Task: estimate the r²SCAN+D3(BJ) result for Nb2PdS6 in C2/m, No. 12 (-1% uniaxial strain along [010]).
Answer: distance from Pd to its farthest first-shell neighbor 2.339 angstrom and average transverse strain 0.198 %

Task: estimate the r²SCAN result for Pd3Se4 in C2/m, No. 12 (-1% uniaxial strain along [100]).
Answer: distance from Pd to its farthest first-shell neighbor 2.932 angstrom

Q: What does GGA-PBEsol give for In2Co2Pd3 in C2/m, No. 12 (+3% biaxial strain in the (100) plane)?
A: The distance from Pd to its farthest first-shell neighbor is 3.001 angstrom and the strain perpendicular to the (100) plane is -4.246 %.

Task: estimate the r²SCAN result for Bi4AuPd5 in Immm, No. 71 (at 8 GPa).
Answer: distance from Pd to its farthest first-shell neighbor 2.845 angstrom and volume strain ε_V -6.476 %

Task: estimate the r²SCAN result for AlPdAg5 in P1, No. 1 (at 4 GPa).
Answer: distance from Pd to its farthest first-shell neighbor 2.974 angstrom and volume strain ε_V -3.136 %

Q: What does r²SCAN give for Zr2PdSi2 in Immm (+1% uniaxial strain along [010])?
A: The distance from Pd to its farthest first-shell neighbor is 2.444 angstrom and the average transverse strain is -0.273 %.

Q: What does HSE06+D3 give for PdZrHfS6 in P1, No. 1?
A: The distance from Pd to its farthest first-shell neighbor is 2.358 angstrom.

Task: estimate the r²SCAN result for Zn3Pd5 in Cmmm, No. 65 (+1.5% biaxial strain in the (010) plane).
Answer: distance from Pd to its farthest first-shell neighbor 3.060 angstrom and strain perpendicular to the (010) plane -1.809 %